DFT results

## 4H-silicon carbide, vanadium on the silicon site next to sulfur on the carbon site, 4H, q = 0, Cs (nearly C_3v)
PBEsol at r2SCAN's lattice results
average S–Si bond length over 3 bonds to the defect S: 2.184 Å